At the r2SCAN level, Pb2ZrTiO6 (P4/mmm) shows a theoretical band gap of 2.03 eV.